| formula | symmetry | case | method | remark | result |
|---|---|---|---|---|---|
| Sc2TeSe2 | Immm | (011)-oriented surface, outermost layer Se, subsurface Sc | r²SCAN+rVV10 | - | surface relaxation Δz of the outer Se atoms (relative to the slab center, outward positive) -0.04 Å |
| AuSeO3 | P-1 | Cl_O, Wyckoff position 2i (0.39, 0.06, 0.82) | r²SCAN+rVV10 with HSE06 band edges | further charges may be stable | number of unpaired electrons in the +1 charge state 0.00; number of unpaired electrons in the 0 charge state 1; number of unpaired electrons in the -1 charge state 0.00 |
| HfZrO4 | Pc | Mg on Hf's site next to interstitial H, an ordered alloy | HSE06 hybrid DFT | - | metastable acceptor level (−/0) above Ev 0.87 eV; metastable acceptor level (−/0) below Ec 4.71 eV; metastable triple acceptor level (3−/2−) above Ev 3.28 eV; metastable triple acceptor level (3−/2−) below Ec 2.31 eV |
| Ag2VO(P2O7) | P21/c | (100)-oriented surface, outermost layer O (out of AgO), subsurface Ag (out of AgO) and OP, from the bulk band edges | r²SCAN+U | - | valence band maximum below the vacuum level 6.81 eV |